DFT results

ScAl (Pm3̄m, #221), vacancy-mediated rhenium diffusion, on Al's site, paired with a vacancy of Al
functional: RPBE on r2SCAN geometries
remark: not checked against measurements
solute-vacancy binding energy (positive if they attract): -0.03 eV

ZrC (Fm3̄m, #225), vacancy-mediated cobalt diffusion, on C's site, paired with a vacancy of C
functional: RPBE on r2SCAN geometries
remark: not checked against measurements
solute-vacancy binding energy (positive if they attract): 0.36 eV

IrO₂ (P4₂/mnm, #136), vacancy-mediated indium diffusion, on Ir's site, paired with a vacancy of Ir
functional: RPBE on r2SCAN geometries
remark: not checked against measurements
solute-vacancy binding energy (positive if they attract): 0.02 eV

NbSi₂ (P6₂22, #180), vacancy-mediated ruthenium diffusion, on Nb's site, paired with a vacancy of Nb
functional: PBEsol on r2SCAN geometries
remark: not checked against measurements
solute-vacancy binding energy (positive if they attract): 0.35 eV

CoSi2 (Fm-3m), Pd migration by the vacancy mechanism, starting from Pd on Si's site and a vacancy of Si, whose lowest pair has Pd moved to Co's site
functional: PBEsol on r2SCAN geometries
remark: not checked against measurements; a structure wasn't relaxed in its final electronic state; the host rearranges differently round the pair and the lone vacancy
solute-vacancy binding energy (positive if they attract): 0.87 eV

HfC (Fm-3m), Al migration by the vacancy mechanism, on C's site, paired with a vacancy of C
functional: PBEsol on r2SCAN geometries
remark: not checked against measurements
solute-vacancy binding energy (positive if they attract): 0.10 eV

TiB₂ (P6/mmm, #191), vacancy-mediated magnesium diffusion, on Ti's site, paired with a vacancy of Ti
functional: r2SCAN
remark: not checked against measurements; may not be converged with the cell's size
solute-vacancy binding energy (positive if they attract): -0.27 eV

WC (P6̄m2, #187), vacancy-mediated palladium diffusion, on C's site, paired with a vacancy of C
functional: RPBE on r2SCAN geometries
remark: not checked against measurements; the host rearranges differently round the pair and the lone vacancy
solute-vacancy binding energy (positive if they attract): 0.73 eV

RhAl (Pm-3m), Sn migration by the vacancy mechanism, on Al's site, paired with a vacancy of Al
functional: r2SCAN
remark: not checked against measurements
solute-vacancy binding energy (positive if they attract): 0.46 eV

NbN (P6̄m2, #187), vacancy-mediated scandium diffusion, on Nb's site, paired with a vacancy of Nb
functional: PBEsol on r2SCAN geometries
remark: not checked against measurements
solute-vacancy binding energy (positive if they attract): 0.47 eV

HfN (Fm-3m), Bi migration by the vacancy mechanism, on N's site, paired with a vacancy of N
functional: r2SCAN
remark: not checked against measurements
solute-vacancy binding energy (positive if they attract): 0.48 eV

RuAl (Pm3̄m, #221), vacancy-mediated germanium diffusion, starting from Ge on Ru's site and a vacancy of Ru, whose lowest pair has Ge moved to Al's site
functional: RPBE on r2SCAN geometries
remark: not checked against measurements; the host rearranges differently round the pair and the lone vacancy
solute-vacancy binding energy (positive if they attract): 0.55 eV